bare (111)-oriented nickel surface, ordered monolayer of the phosphonic acid C6H7O3P (R-PO(OH)2 → RPO3* + H2, R = phenyl), 3.85 × 10¹⁴ molecules/cm², 2 per cell / r2SCAN+rVV10 on rev-vdW-DF2 geometries (remark: not checked against measurements; uncertain by about 0.2 μB) / FM slab spin moment difference, coated minus uncoated 0.2 μB per molecule
bare Co(0001), ordered monolayer of the sulfonic acid C6H6O3S (R-SO3H → RSO3* + ½ H2, R = phenyl), 4.76 molecules per nm², 2 per cell / optB88-vdW on rev-vdW-DF2 geometries (remark: not checked against measurements; uncertain by about 0.2 μB) / FM slab spin moment difference, coated minus uncoated -0.2 μB per molecule